DFT results

GGA-PBEsol run on HgPb₂Sn (space group Cm) finished: energy of formation = 0.00 eV/atom
PBE+U run on Gd₂Cd₃Bi₄ (space group Cmce) finished: lattice constant a = 6.689 Å, lattice constant b = 16.41 Å, lattice constant c = 9.645 Å
PET-OMat-S (machine-learned potential) run on Pd₂Ni₂GeSi₃ (space group Pm) finished: shear modulus (Hill average) = 55.95 GPa, Young's modulus (Hill average) = 148.5 GPa
GGA-PBEsol run on NaCl-type HgS finished: density of states within about 0.2 eV of the Fermi level = 0.465 states/eV per atom, mean Fermi velocity = 5.884 10⁵ m/s, shear modulus (Hill average) = 20.35 GPa, Young's modulus (Hill average) = 56.41 GPa, energy relative to the P63mc (form 1) structure = 118.1 meV/atom, Poisson's ratio (Hill average) = 0.386
GGA-PBEsol run on 6H-SiC (space group P6₃mc), +2% biaxial strain in the (0001) plane, other dimensions held (remark: doubtful: the result may have an error that comes from the set-up or the analysis) finished: mean electron mass = 0.45 m_e; vs experimental value: unstrained SiC (6H, P63mc): electron mass = 0.61 m_e
SCAN run on CdHgSTe (space group R3m) finished: calculated band gap = 0.00 eV
GGA-PBEsol run on PdFeGaAl (space group P4mm) finished: volume = 12.7 Å³/atom
GGA-PBEsol run on Ba₃ZrTi₂O₉ (space group Cmm2), +1.6% biaxial strain in the (100) plane finished: mean electron mass = 0.62 m_e
DFT-LDA run on Mg₆As₃P (space group R3̄m) finished: hole mass (harmonic mean over directions) = 0.446 m_e
GGA-PBE run on Cu2MnBr6, sheet, +0.75% biaxial strain in its plane finished: net moment = 0.33 μB/atom
GGA-PBE run on Ba₂GaPO₆ (space group Pmm2), on the lattice of Ba2GaVO6 (remark: doubtful) finished: density of states within about 0.2 eV of the Fermi level = 0.044 states/eV per atom
DFT-LDA run on IrCu (space group P4/mmm) finished: lowest optical phonon at the zone centre (negative if imaginary) = 186.1 cm⁻¹
MACE-MPA-0 (machine-learned potential) run on CdZn₃Se₄ (space group Amm2) finished: volume = 25.3 Å³/atom
GGA-PBE run on orthorhombic tridymite (SiO₂) (space group C222₁) (remark: doubtful) finished: hole mass (harmonic mean over directions) = 2.403 m_e
SevenNet-l3i5 (machine-learned potential) run on BeCu₃O₄ (space group P3m1) (remark: without LO-TO splitting) finished: top optical phonon = 669 cm-1
r²SCAN run on Ru₃Ir (space group P3̄m1), +1% biaxial strain in the (11-20) plane finished: density of states within about 0.2 eV of the Fermi level = 0.826 states/eV per atom, energy relative to the unstrained cell = 6.005 meV/atom, mean in-plane stress, positive in tension = 7.080 GPa